NaIn₂I₃ (Immm, #71) | hybrid DFT (HSE06) | theoretical bandgap 2.15 eV
ZnSnSbBi (R3m, #160) | DFT (r2SCAN) | unit cell dimension a 4.549 Å | lattice constant c 22.14 Å | crystal density 6.463 g/cm^3 | average nearest-neighbor distance 2.743 Å
SbNTe (P2₁/c, #14), +2% biaxial strain in the (001) plane | rVV10 | average volume per atom 35.4 Å^3/atom
BaHfSb2O8 (C2/m) | GW (G0W0@r²SCAN) | theoretical minimum direct band gap 5.093 eV
SnSi₅ (C2/m, #12) | MACE-MPA-0 (machine-learned potential) | Debye temperature from elastic constants 405.9 K
ZrVI₆ (P3̄1m, #162) | r²SCAN+D3(BJ) (remark: not the ground state) | E_f -1.26 eV per atom
CaAg3Ga (I4mm) | PET-OMat-S (machine-learned potential) | second-order elastic constant C44 18.16 GPa | isotropic Poisson ratio (VRH) 0.435
Lu₂S₂Te (P3̄m1, #164) | DFT-PBEsol (remark: without LO-TO splitting) | top zone-centre optical mode 291 1/cm
cubic perovskite BaNbO₃ | AM05 | electronic density of states near the Fermi level (within about 0.4 eV) 0.247 states/eV per atom
RbNa₂Sc₃S₆ (Cm, #8) | hybrid DFT (HSE06) | theoretical minimum direct band gap 3.384 eV
NaAgH3 (I4/mmm) | DFT-PBEsol | bulk modulus B_0 64 GPa
Rb₂K₂BeAsP (R3m, #160), -3% uniaxial strain along [11-20], other dimensions held | DFT (r2SCAN) | strain energy 3.116 meV per atom | σ_uniaxial (tensile > 0) -0.959 GPa
Mg2CdZn2Te5 (R3m) | DFT (r2SCAN) (remark: without LO-TO splitting) | top zone-centre optical mode 286 1/cm
Al4BAs5 (R3m) | hybrid DFT (HSE06) | theoretical minimum direct band gap 1.038 eV | direction-averaged hole mass m_h (harmonic mean) 0.231 m0
LiVN₂ (I4̄2d, #122) | revTPSS | theoretical minimum direct band gap 1.791 eV
LuCuIn₃ (I4mm, #107) | r²SCAN+SOC | electronic density of states near the Fermi level (within about 0.2 eV) 0.215 states/eV per atom
BaYAgS₂Te (Cmcm, #63) | r²SCAN+D3(BJ)-ATM (remark: doubtful: it includes the strain energy of another functional's geometry) | E_f -1.75 eV per atom
Sc₄Zr (I4/m, #87) | SevenNet-l3i5 (machine-learned potential) (remark: without LO-TO splitting) | top zone-centre optical mode 161 1/cm
HfTi₂ZrN₄ (P3m1, #156) | MACE-MPA-0 (machine-learned potential) | lowest Γ-point phonon frequency excluding acoustic modes (imaginary reported as negative) 109.2 1/cm
CsCu₂F₃ (Immm, #71) | DFT (r2SCAN) (remark: doubtful: two programs disagree under PBEsol) | unit cell dimension a 3.853 Å | lattice constant c 11.39 Å
zinc-blende BeSe (F-43m), at 10 GPa | DFT (LDA) | theoretical minimum direct band gap 4.826 eV [experimental value: BeSe (zincblende, F-43m) at ambient pressure: smallest direct gap = 5.5 eV (direct gap at zone centre)]
Na2Al2S3Se (C2) | DFT (r2SCAN) | average Na-site bond length (4 nearest neighbors) 2.813 Å
NaZnAs (P6̄m2, #187) | MACE-MPA-0 (machine-learned potential) | average volume per atom 23.6 Å^3/atom
MnSn (P6/mmm, #191) | DFT (LDA) | net spin moment 0.99 Bohr magnetons per atom